DFT results

According to DFT-LDA, the polar Pca2₁ phase of Hf0.5Zr0.5O2 with 6.25 cat.% Ga and compensating vacancies on 1.56% of O sites ((001) film, 0% biaxial strain, Hf15Zr15Ga2O63 SQS cell, single domain, axis 1 = long axis, axis 3 ∥ P (fluorite reference)) (remark: not checked against measurements) has a C44 of 73 GPa, a C55 of 72 GPa and a C66 of 111 GPa.
According to r2SCAN+rVV10, polar orthorhombic (Pca21) HfO2 with La on 6.25% of the cation sites and Nb on 6.25% of the cation sites (zero stress, single Hf28La2Nb2O64 SQS, single domain, axis 1 ∥ long axis, axis 3 ∥ P (fluorite reference)) (remark: not checked against measurements) has a C44 of 92 GPa, a C55 of 88 GPa and a C66 of 128 GPa.
At the DFT-LDA level, HfO2:Ti (Pca2₁, Ti on 3.12% of cation sites) (zero stress, single Hf31TiO64 SQS, single domain, axis 1 ∥ long axis, axis 3 ∥ P (fluorite reference)) (remark: not checked against measurements) shows a C44 of 95 GPa, a C55 of 100 GPa and a C66 of 143 GPa.
According to DFT-LDA, the polar Pca2₁ phase of Hf0.5Zr0.5O2 with 3.12 cat.% Be and compensating vacancies on 1.56% of O sites ((001) film, +2% biaxial strain, Zr16Hf15BeO63 SQS cell, single domain, axis 1 = long axis, axis 3 ∥ P (fluorite reference)) (remark: not checked against measurements) has a C44 of 82 GPa, a C55 of 73 GPa and a C66 of 103 GPa.